Computed values

At the r²SCAN level, one excess La atom in hydrogenated a-Si with 10% H (Fermi level at the middle of the band gap) (remark: not checked against measurements; a learned potential made the glass) shows a most stable charge state of 1 e.

According to HSE06 on r2SCAN geometries, an In atom (bonded to 6 O; 3.82 Å from the defect) at an O vacancy holding two H (charge 0; as two H on metals; the missing O was bonded to 2 In, 1 Ga and 1 Zn; nearest metals Ga at 2.0 Å, In at 2.4 Å, Zn at 2.4 Å, In at 2.5 Å and In at 3.2 Å) in amorphous In-Ga-Zn-O (In:Ga:Zn = 4:1:1) (remark: such values missed their lab check, which had only other elements; a learned potential made the glass) has a quadrupole coupling C_Q of ¹¹⁵In of 155 MHz.

According to r²SCAN, an In atom (bonded to 6 O; 3.53 Å from the defect) at an O vacancy holding one H (charge +1; as H on metal; the missing O was bonded to 2 Ga and 1 Zn; nearest metals Ga at 1.7 Å, Ga at 1.9 Å, Zn at 2.0 Å, In at 3.2 Å and Zn at 3.4 Å) in amorphous In-Ga-Zn oxide (In:Ga:Zn = 1:1:2) (remark: such values missed their lab check, which had only other elements; a learned potential made the glass) has a quadrupole coupling C_Q of ¹¹⁵In of 176 MHz and a field-gradient asymmetry η of 0.08.

According to rev-vdW-DF2, the reaction MoO2F* → MoO2* + F* on Mo(110) precovered with 16.9 Si per nm² (1.12 nm² cell) (remark: this method missed its lab check on clean surfaces' barriers; the surface itself rearranges; the layer rearranges into a higher form than its reference, and a lower one may exist; an adsorbed state may be short-lived; the barrier may be too high, as the path starts above the reactants' lowest state) has an activation barrier from the adsorbed reactant of 0.65 eV.

At the HSE06 ΔSCF on r2SCAN geometries level, an O atom (of a hydroxyl; neighbours Zn at 1.98 Å (which has 4 O), Zn at 1.99 Å (5 O), In at 2.13 Å (5 O); H at 1.030 Å; 1.03 Å from the defect) at interstitial H (charge +1; as a hydroxyl; nearest metals Zn at 2.4 Å, Zn at 2.5 Å, Zn at 2.6 Å, Ga at 2.6 Å and In at 2.6 Å) in InGaZnO₄ (amorphous, quench rate = 270 K/ps) (remark: a learned potential made the glass; without the cell's charged background, about 0.2 eV higher per unit of positive charge) shows a core-level O 1s binding-energy shift (relative to its element's mean in the defect-free film) of 0.90 eV.

According to scalar-relativistic Hartree-Fock, an isolated system of one neutral germanium atom and one neutral technetium atom (lowest-energy state found, zero impact parameter, as a function of c.m. collision energy) (remark: not checked against measurements) has a distance of closest approach (at 3000 eV) of 0.4453 Å.

According to HSE06, m-HfO₂ (space group P21/c) with substitutional Gd at 6.25% and Ce at 3.12% of cation sites plus charge-compensating vacancies at 1.56% of O sites (fully relaxed, single Hf₂₉Gd₂CeO₆₃ SQS) (remark: not checked against measurements) has a mean optical permittivity of 4.27.

According to r²SCAN, GaN (P63mc) (wurtzite structure, under a constant hydrostatic tension of 2 GPa, in tension along [2-1-10], other stresses relaxed, stress and strain counted from the hydrostatic state) has a true tensile stress (at 30% tensile strain) of 37.3 GPa.

At the r2SCAN + a Boltzmann size-effect model level, InIrLi₂ (F-43m) ((111) single crystal, in-plane transport perpendicular to [10-1], fully diffuse surface scattering (p = 0)) (remark: not checked against measurements; its bulk resistivity comes from a calculation that missed its lab check) shows a thin-film resistivity at 295 K (5 nm thick) of 17.1 μΩ cm, a thin-film resistivity at 295 K (10 nm thick) of 12.6 μΩ cm and a thin-film resistivity at 295 K (20 nm thick) of 10.1 μΩ cm.

According to DD-RSH-CAM, a substitutional Pd impurity at the Zr site (Pd_{Zr}) in t-ZrO₂ (remark: a further charge may be stable) has a highest stable charge of 6 e and a lowest stable charge of -4 e.

According to r2SCAN-D4/SMD//B3LYP-D4, oxidative attack by H₂O₂ on the Ge–H bond of GeH₃-H in water (3 extra explicit waters, c(etchant) = 1 mol/L, oxidation in one step) (remark: this method missed its lab check) has a Gibbs energy of the reactant complex relative to the separated reactants (25 °C) of 26.8 kJ/mol, a Gibbs energy of the transition state relative to the separated reactants (Ge-O forms, H-O forms, Ge-H breaks, O-O breaks and 4 H transfers, 25 °C) of 92.2 kJ/mol and a Gibbs energy of the product complex relative to the separated reactants (25 °C) of -341.0 kJ/mol.

According to r²SCAN, an O atom (bonded to 2 In, 1 Ga and 1 Zn; 2.57 Å from the defect) at an O vacancy holding one H (charge -1; as H on metal; the missing O was bonded to 1 Ga and 2 Zn; nearest metals In at 1.6 Å, In at 1.8 Å, Zn at 1.9 Å, Zn at 3.5 Å and In at 3.6 Å) in amorphous In-Ga-Zn oxide (In:Ga:Zn = 5:1:3) (remark: such values missed their lab check; a learned potential made the glass; it may ionize in a larger cell; metals trap two of the electrons, and in HSE06 such forms are almost never as stable as charge +1) has a quadrupole coupling C_Q of ¹⁷O of 2.29 MHz and a field-gradient asymmetry η of 0.63.

At the rev-vdW-DF2 level, the cyclo-C(CCH₃)CCHCHCH adsorption structure on NiSi(111) with Ni/Si surface termination (remark: this method missed its lab check) shows a formation energy (against CH4(g) and H2(g)) of 7.05 eV.

At the transition-state theory on optB88-vdW//r2SCAN+rVV10 level, the reaction N-H* + Mo(NtBu)2(NMe2)2 → N-Mo(NtBu)2(NMe2)* + HNMe2 (Mo(NtBu)2(NMe2)2 = bis(tert-butylimido)bis(dimethylamido)molybdenum) at a full inhibitor layer of acetylacetone (enol) (bound by Hacac + NH2* → C5H7O2* + NH3; 3.4 per nm²), less one molecule per cell, on amorphous Si₃N₄ film surface with NH₂ and NH site densities of 4.3 and 4.3 nm⁻², respectively (10 Pa gas pressure, 1.16 nm² cell) (remark: not checked against measurements; crowded by its periodic images; from a constrained structure, not a true saddle; its edge-sharing tetrahedra may be unusually reactive; one patch of a glass that a learned potential made; the slab has a lower form; with estimated vibrations) shows a Arrhenius activation energy of the reaction from the adsorbed state (250 °C) of 3.29 eV and a log10 of the rate constant of the reaction from the adsorbed state in s⁻¹ (250 °C) of -21.0.

At the HSE06 ΔSCF level, a Si atom (bonded to 4 Si at 2.36 to 2.64 Å; 2.1 Å from the defect's centre; 6.9 Å into the Si from the interface) at a Si vacancy (charge -2; 6.7 Å into the Si from the interface) in a stack of (110)Si/SiO₂ structure (remark: atoms' shifts narrowly missed their lab check; one small model of the interface; the frozen core made Si's shifts 12% too large in test molecules) shows a core-level Si 2p binding-energy shift (relative to the mean line inside the Si without the defect) of -1.00 eV.

At the r2SCAN+rVV10 on rescaled rev-vdW-DF2 geometries level, a single C dopant replacing a host atom 2.2 Å under the Rh(111) surface (C displaced from the lattice site after relaxation) (remark: the same calculation in rev-vdW-DF2 missed its lab check on pure metals; the slab may have a lower magnetic state) shows a substitution energy (C taken from gaseous CH4 minus 2 H2, Rh returned to solid Rh) of 3.12 eV and a segregation energy (from the like site 4.3 Å deep, negative if this site is favored) of -0.75 eV.

According to r2SCAN+rVV10, a palladium film strained to the in-plane lattice constant of bare, titanium-terminated TiN(111) (3 ML) (remark: the slab's magnetism may be an artefact) has a work function of 5.14 eV, a shortest distance from the first layer to substrate Ti of 2.66 Å, a Bader charge per atom of the first layer of -0.60 e, a magnitude of the top layer's Hirshfeld spin moment per atom of 0.31 μB and a top layer's d-band centre relative to the Fermi level of -1.54 eV.

According to B2GP-PLYP-D3(BJ)//ωB97X-D3(BJ), dissociative electron attachment to gas-phase ZrCl₂(NH₂)₂ forming NH₂⁻ and ZrCl₂(NH₂) (remark: not checked against measurements) has a thermochemical threshold energy at 0 K of 3.61 eV.

According to transition-state theory on ωB97M-V//r2SCAN+rVV10, the reaction O-H* + AlMe2(OiPr) → O-AlMe(OiPr)* + CH4 (AlMe2(OiPr) = isopropoxodimethylaluminium) on amorphous SiO₂ with 4.1 OH/nm² (10 Pa gas pressure, 1.45 nm² cell) (remark: r2SCAN+rVV10 missed its lab check on sticking probabilities; one patch of a glass that a learned potential made; the adsorbed and transition states count from slightly different forms of the surface; the slab has a lower form; with estimated vibrations) has a log10 of the net rate per site in s⁻¹, ignoring competing reactions (150 °C) of 3.0, a log10 of the net rate per site in s⁻¹, ignoring competing reactions (250 °C) of 4.2, a log10 of the net rate per site in s⁻¹, ignoring competing reactions (350 °C) of 3.6 and a log10 of the net rate per site in s⁻¹, ignoring competing reactions (450 °C) of 2.7.

According to r2SCAN-D4//ωB97X-D3(BJ), the gas-phase dissociative ionization e⁻ + MgH(tBu) → MgH + tBu⁺ + 2 e⁻ (remark: not checked against measurements) has a thermochemical threshold energy at 0 K of 8.45 eV.

At the CCSD(T)//ωB97X-D3(BJ) level, the gas-phase dissociative ionization e⁻ + ZnMe(OH) → ZnMe + OH⁺ + 2 e⁻ (remark: not checked against measurements) shows a thermochemical threshold energy at 0 K of 17.43 eV.

At the rev-vdW-DF2 with HSE06 band edges level, Re on Si's site in Si2ON2 (Cmc21) (with the pure elements as reservoirs) (remark: not checked against measurements) shows a formation energy with Fermi level in mid gap of 6.63 eV and a most stable charge with Fermi level in mid gap of 0.00 e.

According to DLPNO-CCSD(T)/CBS//B3LYP-D4 plus ωB97M-V/SMD solvation with no outer waters and a literature proton hydration energy, the deprotonation of aqueous [AlF₃(H₂O)₃] to give [AlF₃(OH)]⁻, 2 H₂O and H⁺ (remark: the same calculation in ωB97M-V/SMD missed its lab check; the method's mean absolute error on like measurements is 4.4 log units) has a pKa at 25 °C of -0.2.

According to ωB97M-V//PBE0-D3(BJ), the gas-phase reaction Si(nBu)F3 → SiHF3 + C4H8 (C4H8: 1-butene) (remark: not checked against measurements) has a reaction enthalpy at 298 K of 137.0 kJ/mol, a Gibbs energy of reaction at 298 K and 1 bar of 89 kJ/mol, a Gibbs energy of reaction at 500 K and 1 bar of 53 kJ/mol and a Gibbs energy of reaction at 700 K and 1 bar of 18 kJ/mol.

According to transition-state theory on r2SCAN+rVV10, tetrakis(tert-butoxo)hafnium adsorbed on bare (111) face of copper (surface cell area 1.48 nm²) has a Arrhenius activation energy of molecular desorption (250 °C) of 1.61 eV, a log10 of the prefactor of molecular desorption in s⁻¹ (250 °C) of 22.0, a log10 of the rate constant of molecular desorption in s⁻¹ (150 °C) of 2.8, a log10 of the rate constant of molecular desorption in s⁻¹ (250 °C) of 6.5, a log10 of the rate constant of molecular desorption in s⁻¹ (350 °C) of 8.9 and a log10 of the rate constant of molecular desorption in s⁻¹ (450 °C) of 10.7.

According to r²SCAN, W at the coincidence interface of Ru(0001) with β-Si3N4(0001) (one solute atom per 1.58 nm², matched at 25:3 surface cells, rotated by 30°, Si3N4 strained by 2.6% and 2.6%) (remark: not checked against measurements; an idealized interface, with no sites tried inside the Si3N4) has a segregation energy from a substitutional site in bulk Ru (negative if bound) (most stable site) of -0.53 eV.

At the PBE0-D3(BJ)/SMD//B3LYP-D4 level, the aqueous cleavage of the Sb-O bond of Sb(OH)2-OSb(OH)2 (a cluster model of the native oxide of a III-V compound of Sb) by H2O2 (keeping its O-O bond) (explicit solvation by 3 further H2O, 1 mol dm⁻³ etchant, by an associative mechanism) (remark: this method missed its lab check; the change with temperature is unreliable) shows a log10 of the Eyring rate per bond in s⁻¹ (80 °C, 1 mol/L of etchant) of 2.0.

At the r2SCAN with HSE06 band edges level, the Al interstitial (Alᵢ) in ordered Hf₀.₅Zr₀.₅O₂ (Cmmm) (chemical potentials referenced to the elemental phases) (remark: a lower state may be missing; not checked against measurements) shows a formation energy with Fermi level in mid gap of -2.73 eV and a most stable charge with Fermi level in mid gap of 3 e.

At the PBEsol ΔSCF on r2SCAN+rVV10 geometries level, a B atom (in BCl; bonded to Cl, and to 2 O of the surface) of the adsorbed product of the step O-H* + O-BCl2* → (O)2BCl* + HCl (earlier: BCl3 binds at O-H and loses Cl as HCl) on hydroxylated α-Al₂O₃(0001) (15.3 bridging OH/nm²) (areal coverage of 0.73 per square nanometer) (remark: its lab check passed, but had no case like this; the product may have lower forms) shows a core-level B 1s binding energy (from the vacuum level of the adsorbate-free surface, calibrated to one measured line) of 196.67 eV.

At the r2SCAN+rVV10//rev-vdW-DF2 level, the cyclo-C(CHC)CH(O)CHCCHCH adsorption structure on Ru(10-11) (remark: the same calculation in rev-vdW-DF2 missed its lab check) shows a formation energy (against CH4(g), H2O(g) and H2(g)) of 7.71 eV.

At the PBE0-D3(BJ)//ωB97X-D3(BJ) level, the dissociation of gaseous Si(CF₃)₂ into Si(CF₃) and CF₃ (remark: not checked against measurements) shows a bond dissociation energy at 0 K of 2.77 eV.

At the r2SCAN+rVV10 level, a free-standing (100) slab of polar orthorhombic (Pca21) HfO₂ with 6 cation layers (c as the polar axis, biaxial strain of +3%, no adsorbates) (remark: not checked against measurements; it may have no barrier to the lower form; only metastable) shows an effective coordination number in cation layer 1 (counted from the surface, mean of both faces) of 4.9, an effective coordination number in cation layer 2 (counted from the surface, mean of both faces) of 5.9 and an effective coordination number in cation layer 3 (counted from the surface, mean of both faces) of 6.1.